Computed values

According to r2SCAN+rVV10 with HSE06 band edges, a native cadmium interstitial in ordered Hg₀.₂₅Cd₀.₇₅Se (No. 31) (at the allowed chemical potentials that minimize its formation energy) (remark: further charges may be stable) has a ΔEf(q = +2) with the Fermi energy at the VBM of -0.07 eV, a ΔEf(q = +1) with the Fermi energy at the VBM of 1.03 eV and a ΔEf(q = 0) with the Fermi energy at the VBM of 2.16 eV.
At the r2SCAN with HSE06 band edges level, N on O's site in CaMgGe2O6 (C2/c) (site 8f at 0.14 0.03 0.01) shows a zero-phonon line energy E_ZPL for capture of an electron by the defect with charge 0 of 3.07 eV, a Franck-Condon shift dFC for capture of an electron by a center of charge 0 of 1.42 eV, an average vibrational quantum for electron capture by a centre of charge 0 of 56 meV, a lower bound on the HR factor for electron capture at charge 0 of 25.6, a configuration-coordinate crossing-point barrier for electron capture by the 0 charge state of 0.47 eV and a free-to-bound emission peak (radiative electron capture, initial q = 0) of 1.64 eV.
According to r2SCAN meta-GGA, the Ag₅AuY₆(100) surface (No. 65) (Ag5AuY6-terminated, with Ag5AuY6 beneath) has a workfunction of 3.3 eV.
At the r2SCAN meta-GGA level, the (10-10) surface of Fe(IO3)3 (P63) (ending in O over O, I and O, from the bulk band edges) shows an ionization potential of 8.1 eV.
At the r2SCAN with HSE06 band edges level, the zinc vacancy in BeS₄Zn₃ (No. 121) (2a site (0, 0, 0), most favorable growth conditions for the defect) shows a midgap formation energy of 0.64 eV.
According to r2SCAN meta-GGA, the O₅S₂Tb₂Ti₂(001) surface (No. 139) (S-terminated, with Tb beneath) has an outward relaxation of surface S atoms relative to the slab center of 0.04 Å.
According to r2SCAN with HSE06 band edges, lithium on the strontium site in O₈SnSrV₂ (No. 15) (at the allowed chemical potentials that minimize its formation energy) (remark: further charges may be stable) has a midgap formation energy of 1.28 eV.
At the r2SCAN+rVV10 level, Co at infinite dilution in stannite-type Cu₂HgSnTe₄ (remark: it replaces Hg) shows an E_sol at the solubility limit of 0.54 eV, a solute-induced volume change of -18.3 Å³ per solute atom and a solute magnetic moment of 2.2 Bohr magnetons.
At the HSE06 hybrid DFT level, the β-Al₂O₅Ti(011) surface (O-terminated, with TiO beneath, from the bulk band edges) shows an ionization potential of 7.8 eV.
At the HSE06 hybrid DFT level, carbon on the nitrogen site complexed with the nitrogen vacancy in sinoite (N₂OSi₂) (remark: C_N–v_N can rearrange into a lower defect; shallow levels aren't counted) shows an upper limit of the stable charge-state range of 3 e and a minimum stable charge of -2 e.
At the r2SCAN with HSE06 band edges level, europium on the antimony site in O₃Sb₂ (No. 56) (remark: further charges may be stable) shows an unpaired-spin count for q = 0 of 6 and an unpaired-spin count for q = -1 of 7.
At the r2SCAN meta-GGA level, the PtSSb(110) surface (No. 198) (S-terminated, with Pt₂SbS beneath) shows an outward relaxation of surface S atoms relative to the slab center of -0.06 Å.
According to r2SCAN+U, the (100) surface of FeTiTaO6 (P42nm) (ending in 3 O over FeTiTa) has a sphere-integrated magnetisation of the outermost iron atoms of 3.86 Bohr magnetons.
At the r2SCAN+rVV10 level, the (0001) surface of Y4N3 (R-3m) (ending in Y over N) shows an E_surf of 1.4 J/m².
According to HSE06 hybrid DFT, oxygen on the phosphorus site complexed with oxygen on the phosphorus site in zinc-blende InP has a total magnetisation (charge state +2) of 0 Bohr magnetons and a total magnetisation (charge state 0) of 0 Bohr magnetons.
According to r2SCAN meta-GGA, the O₅Sr₂W(100) surface (No. 62) (terminated by 2 O, with Sr (out of SrW), O, W (out of SrW) and O beneath, from the bulk band edges) has an ionization potential of 5.7 eV.
At the r2SCAN with HSE06 band edges level, a native oxygen interstitial in scheelite-type O₄SiZr shows an emission bandwidth at 300 K for electron capture by a center of charge +1 of 0.73 eV.
At the r2SCAN+rVV10 with HSE06 band edges level, oxygen on the antimony site in Ba₃N₂Sb₂Sr₃ (No. 194) (2a site (0, 0, 0), most favorable growth conditions for the defect) shows a ΔEf(q = +1) with the Fermi energy at the VBM of 1.42 eV, a ΔEf(q = 0) with the Fermi energy at the VBM of 2.25 eV and a ΔEf(q = -1) with the Fermi energy at the VBM of 3.79 eV.
At the r2SCAN+rVV10 with HSE06 band edges level, arsenic on the selenium site in CsGaSe₃ (No. 14) (at (0.05, 0.68, 0.86), Wyckoff 4e, for the growth condition that minimizes the defect's E_f) shows a midgap formation energy of 0.96 eV.
According to HSE06 hybrid DFT, the (010) surface of Pb3SnTe4 (Pmn21) (ending in 2 Te over 2 Pb, from the bulk band edges) has an ionization potential of 4.6 eV.
According to r2SCAN meta-GGA, the CaO₆Ta₂(101̄) surface (No. 12) (O-terminated, with O and TaO beneath, from the bulk band edges) has an ionization potential of 7.5 eV.
At the r2SCAN meta-GGA level, the In₅Ti₂(100) surface (No. 127) (In-terminated, with In and Ti beneath and, on the other side, In-terminated, with Ti beneath) shows a surface energy averaged over both terminations of 1.05 J/m² and a mean direction-averaged surface stress (tensile positive) of 1.0 N/m.
According to r2SCAN meta-GGA, the Be₄NaO₇Sb(0001) surface (No. 186) (Sb-terminated, with 4 O beneath) has a workfunction of 5.9 eV.
At the r2SCAN meta-GGA level, the GdO₄Ta(001) surface (No. 13) (O-terminated, with O and GdTa beneath) shows an energy of filled surface states above the top of the valence band of 0.38 eV, a depth of empty surface states below the conduction band minimum of 0.14 eV and a tensile surface stress τ averaged over in-plane directions of 3.1 N/m.
At the r2SCAN+rVV10 with HSE06 band edges level, antimony on the tellurium site in I₆K₂Te (No. 14) (in equilibrium with the host's decomposition products) shows a midgap formation energy of 0.31 eV.
At the PBE0 level, carbon on the oxygen site complexed with nitrogen on the oxygen site in low quartz (O₂Si) (remark: C_O–N_O(-1) has rearranged away from the named sites; C_O–N_O(-1) may not be converged; C_O–N_O(-3) may not be converged) shows a (-/3-) transition level above the valence band of 7.00 eV.
According to r2SCAN meta-GGA, the Ga₃PtSr₂(101̄0) surface (No. 187) (terminated by 2 Sr, with PtGa beneath) has a workfunction of 2.4 eV.
According to HSE06 hybrid DFT, the AlO₄P(101̄0) surface (No. 180) (terminated by a half layer of AlP, with 2 O beneath, from the bulk band edges) has an ionization potential of 9.1 eV.
According to DD-RSH-CAM, the tellurium vacancy in AlO₆ScTe (No. 163) (remark: further charges may be stable) has a (3+/+) transition level above the valence band of 2.65 eV, a (3+/+) transition level below the conduction band of 4.50 eV, a (+/0) donor level above the valence band of 3.12 eV, a (+/0) donor level below the conduction band of 4.03 eV, a (0/2-) transition level above the valence band of 3.83 eV and a (0/2-) transition level below the conduction band of 3.32 eV.
At the r2SCAN meta-GGA level, the neutral cobalt vacancy in Co₈RuS₈ (No. 225) (Co-rich growth conditions) shows a formation energy E_f of 0.6 eV.
At the r2SCAN with HSE06 band edges level, a silver antisite on the bismuth site in AgBi₃O₁₀P₂ (No. 1) (1a site (0.18, 0.59, 0.07), in equilibrium with the host's decomposition products) (remark: further charges may be stable) shows a ΔEf(q = -2) with the Fermi energy at the VBM of 3.50 eV.
At the r2SCAN meta-GGA level, the MgNb₃O₈(001) surface (No. 8) (terminated by 2 O, with NbO beneath and, on the other side, terminated by 2 O, with MgNbO beneath) shows a surface energy averaged over both terminations of 0.87 J/m² and a mean direction-averaged surface stress (tensile positive) of 3.6 N/m.